First-principles data

Calculations on the reaction O-SiH2I* + N2O → O-SiHI(OH)* + N2 (oxidant's insertion; following O-H* + SiH2I2 → O-SiH2I* + HI; the grafted Si is bonded to one O of the surface) on α-cristobalite SiO2(101) slab with 4.9 single Si–OH groups per square nanometer of surface (1.63 nm² supercell) with transition-state theory on HSE06-D3(BJ)//r²SCAN+rVV10 (remark: not checked against measurements) yield a log10 of the reaction rate per free site (s⁻¹) from the gas phase at 1 Torr and 100 °C of -19.9, a log10 of the reaction rate per free site (s⁻¹) from the gas phase at 1 Torr and 200 °C of -15.0, a log10 of the reaction rate per free site (s⁻¹) from the gas phase at 1 Torr and 300 °C of -11.7, a log10 of the reaction rate per free site (s⁻¹) from the gas phase at 1 Torr and 400 °C of -9.4, a base-10 log of the elementary-step rate constant, in s⁻¹, from the adsorbed initial state at 100 °C of -14.1 and a base-10 log of the elementary-step rate constant, in s⁻¹, from the adsorbed initial state at 200 °C of -8.5.
Calculations on the etch step (*Si)2(*SiCl)SiCl + CF3(g) → (*Si)2SiCl(CF3) + *SiCl• (CF3• breaking the Si-Si dimer bond) on dimerized Si(100)-(2×1) with one terminal Si-Cl bond per dimer atom (1.18 nm² surface cell) with transition-state theory on RPBE//r²SCAN+rVV10 (remark: r2SCAN+rVV10 missed its lab check on barriers; a lower path may exist; semilocal DFT tends to lower or remove radicals' barriers) yield a log10 of the reaction rate per free site in s⁻¹ from the gas phase at 1 Torr and 25 °C of -23.3, a log10 of the reaction rate per free site in s⁻¹ from the gas phase at 1 Torr and 250 °C of -12.7 and a log10 of the reaction rate per free site in s⁻¹ from the gas phase at 1 Torr and 600 °C of -6.8.
Calculations on the reaction O-H* + WF6 → O-WF5* + HF (first ligand exchange) on hydroxylated α-Al2O3(0001) surface with 5.1 nm⁻² terminal and 5.1 nm⁻² bridging OH (1.37 nm² supercell) with transition-state theory on RPBE//r²SCAN+rVV10 (remark: r2SCAN+rVV10 missed its lab check on barriers; a lower path may exist) yield a log10 of the reaction rate per free site (s⁻¹) from the gas phase at 1 Torr and 100 °C of -12.2, a log10 of the reaction rate per free site (s⁻¹) from the gas phase at 1 Torr and 200 °C of -9.5, a log10 of the reaction rate per free site (s⁻¹) from the gas phase at 1 Torr and 300 °C of -7.7 and a log10 of the reaction rate per free site (s⁻¹) from the gas phase at 1 Torr and 400 °C of -6.4.
Calculations on the etch step (*Ge)(*GeH)2GeBr + HBr(g) → (*GeH)2GeBr2 + *GeH (HBr breaking the Ge-Ge back bond) on Ge(110) surface with each topmost Ge atom bonded to one H atom (1.36 nm² surface cell) with transition-state theory on HSE06-D3(BJ)//r²SCAN+rVV10 with a ωB97M-V cluster correction (remark: r2SCAN+rVV10 missed its lab check on barriers) yield a log10 of the reaction rate per free site in s⁻¹ from the gas phase at 1 Torr and 25 °C of -30.0, a log10 of the reaction rate per free site in s⁻¹ from the gas phase at 1 Torr and 250 °C of -15.5, a log10 of the reaction rate per free site in s⁻¹ from the gas phase at 1 Torr and 600 °C of -7.7, a log base 10 of the per-second reaction rate constant of the adsorbed species at 25 °C of -23.6 and a log base 10 of the per-second reaction rate constant of the adsorbed species at 250 °C of -7.9.
Calculations on the reaction N-SiH2(NEt2)* + N2H4 → N-SiH2(NHNH2)* + HNEt2 (co-reactant's ligand exchange; following N-H* + SiH2(NEt2)2 → N-SiH2(NEt2)* + HNEt2; the grafted Si is bonded to one NH of the surface) on (0001)-oriented beta-Si3N4 with surface concentrations of 6.0 NH2/nm2 and 6.0 NH/nm2 (1.50 nm² supercell) with transition-state theory on HSE06-D3(BJ)//r²SCAN+rVV10 with a ωB97M-V cluster correction (remark: r2SCAN+rVV10 missed its lab check on barriers) yield a log10 of the reaction rate per free site (s⁻¹) from the gas phase at 1 Torr and 100 °C of -13.6, a log10 of the reaction rate per free site (s⁻¹) from the gas phase at 1 Torr and 200 °C of -10.3, a log10 of the reaction rate per free site (s⁻¹) from the gas phase at 1 Torr and 300 °C of -8.2, a log10 of the reaction rate per free site (s⁻¹) from the gas phase at 1 Torr and 400 °C of -6.7, a base-10 log of the elementary-step rate constant, in s⁻¹, from the adsorbed initial state at 100 °C of -8.0 and a base-10 log of the elementary-step rate constant, in s⁻¹, from the adsorbed initial state at 200 °C of -3.7.